Calculated properties

a shorted capacitor of tetragonal (P4mm) PbTiO3 (001) between Ru(0001) electrodes (11 cation planes thick, ending in TiO2, hcp Ru strained to fit the film, abrupt single-domain model) was studied in HSE06 band edges on the r2SCAN+rVV10 line-up (remark: this method missed its lab check; a band edge is near the Fermi level in r2SCAN+rVV10, so carriers may spill into the film; electrons in the film probably pin an interface's barrier), where its electron Schottky barrier height with polarization pointing away from the interface equals 0.72 eV, its electron barrier height for polarization directed toward the interface equals 0.54 eV, its EF − EV at the interface that the polarisation points away from equals 2.21 eV and its hole barrier height for polarization directed toward the interface equals 2.39 eV. Within RPBE//r2SCAN+rVV10, the reaction O-H* + SiH(NMe2)3 → O-SiH(NMe2)2* + HNMe2 (first ligand exchange) on chlorinated α-Al2O3(0001), with 5.1 terminal Cl and 5.1 bridging OH per nm² (A = 1.37 nm² per surface cell) (remark: r2SCAN+rVV10 missed its lab check on barriers; the path ends above the lowest product, and the step's own rise may be far lower) is found to have a ΔE‡_overall, largest rise from any state to a subsequent one, desorption step included of 4.81 eV. A Si dangling bond (backed by two Si and one O) with added OH (charge 0; 0.4 Å into the amorphous HfO2 from the interface; nearest its centre are O at 0.5 Å, H at 1.0 Å and Si at 1.3 Å) in a stack of HfO2 layer on the (001) surface of silicon was studied in PBEsol on HSE06 geometries (remark: atoms' shifts narrowly missed their lab check; one small model of the interface), where its defect-induced initial-state Hf 4f core-level shift for one atom 3.4 Å from the defect center equals -0.07 eV, its defect-induced O 1s core-level binding energy shift (initial-state approximation, mean of 2 atoms at 3.5 Å from the defect centre) equals 0.00 eV, its defect-induced initial-state Hf 4f core-level shift for one atom 3.7 Å from the defect center equals -0.04 eV, its defect-induced chemical shift of the oxygen 1s binding energy (initial state, one atom, lower-valued of 2 environments at 3.7 Å from the defect centre) equals -0.11 eV, its initial-state O 1s core-electron binding energy shift (ΔCEBE) induced by the defect on one atom lying 3.7 Å from its centre, the higher in value of 2 classes at that radius equals 0.00 eV and its defect-induced initial-state Si 2p core-level shift for one atom 3.7 Å from the defect center equals -0.25 eV. Within RPBE//rev-vdW-DF2, the reaction Ir(cod)(Cp)* → Ir(cyclo[CCH2CH2CHCHCH2CH2CH])(Cp)* + H* on Ir(111) precovered with 7.4 O per nm² (1.61 nm² cell, cod: 1,5-cyclooctadiene) (remark: the barrier may be too high, as the path starts above the reactants' lowest state) is found to have an ETS(covered) − ETS(clean), both relative to the gas phase of 0.08 eV. Within GGA-PBEsol, random substitution of aluminum by titanium in RhAl (rhodium aluminide) (Pm-3m, cubic) (defect-to-lattice-site ratio 2.8:100, corresponding to 6% of the aluminum positions) is found to have an RMS atomic displacement from lattice sites of 0.01 Å and a maximum principal strain of any cell against the equal-volume ideal crystal, uncertainty up to 2 percentage points of 0.1 %. The complex formed by N at the O position and La at the Hf position in HfZrO4 (HZO) (Pc, monoclinic) (+2 charge state, polar o-phase, Hf and Zr ordered on alternate (001) planes, O site with O–Hf = 2.12–2.24 Å (×2) and O–Zr = 2.15–2.26 Å (×2)) was studied in r²SCAN (remark: such values missed their lab check), where its initial-state O 1s BE shift vs. pristine bulk (one atom, 2.3 Å from defect center) equals 0.32 eV, its O 1s binding energy shift from the defect-free crystal in the initial-state approximation, for one atom 2.4 Å from the defect centre (lower value of 2 site types at this distance) equals -0.05 eV, its initial-state O 1s core-level binding energy shift relative to the pristine crystal for an atom 2.4 Å from the defect center (higher value of 2 inequivalent site types at that distance) equals 2.46 eV, its initial-state O 1s BE shift vs. pristine bulk (one atom, 2.6 Å from defect center) equals 2.41 eV, its initial-state O 1s BE shift vs. pristine bulk (one atom, 2.8 Å from defect center) equals 0.46 eV and its initial-state O 1s BE shift vs. pristine bulk (one atom, 2.9 Å from defect center) equals 0.04 eV. Within HSE06 on r2SCAN geometries, an extra Ti atom in amorphous SiO2 (Fermi level at mid-gap) (remark: not checked against measurements; a learned potential made the glass) is found to have a ground-state charge state of 1 e. gaseous HfF(OH)2 (name: fluorodihydroxohafnium) was studied in G0W0@ωB97X-D3(BJ)//ωB97X-D3(BJ) (remark: not checked against measurements), where its negative of the energy of occupied level 1 relative to vacuum, counted from the highest, degenerate levels grouped equals 7.0 eV, its negative of the energy of occupied level 2 relative to vacuum, counted from the highest, degenerate levels grouped equals 12.3 eV, its negative of the energy of occupied level 3 relative to vacuum, counted from the highest, degenerate levels grouped equals 12.5 eV, its negative of the energy of occupied level 4 relative to vacuum, counted from the highest, degenerate levels grouped equals 14.3 eV, its negative of the energy of occupied level 5 relative to vacuum, counted from the highest, degenerate levels grouped equals 14.9 eV and its negative of the energy of occupied level 6 relative to vacuum, counted from the highest, degenerate levels grouped equals 16.9 eV.